DFT results

ordered In$_{0.25}$Al$_{0.75}$Sb$_{0.5}$As$_{0.5}$ (space group P1, #1) by PBEsol => mean atomic volume 27 A^3/atom
ordered SrMo$_{0.5}$W$_{0.5}$O$_{4}$ (space group I-4m2, #119) by MS0 => mean atomic volume 17 A^3/atom
WSTe (space group R3m, #160) by PBEsol+D3(BJ)+SOC => mean atomic volume 20 A^3/atom
PtNi$_{5}$Al$_{6}$ (space group Cmmm, #65) by PET-OMat-S (machine-learned potential) => mean atomic volume 13 A^3/atom
Li$_{12}$BiSb$_{3}$ (space group Imm2, #44) by PBEsol => mean atomic volume 20 A^3/atom
cobalt monogermanide (space group R-3m, #166) by mBEEF => mean atomic volume 12 A^3/atom
HfZr2TiN4 (space group P3m1) by PBEsol => mean atomic volume 11 A^3/atom
Ba$_{6}$Au$_{3}$AsP$_{2}$ (space group Immm, #71) by PBEsol => mean atomic volume 29 A^3/atom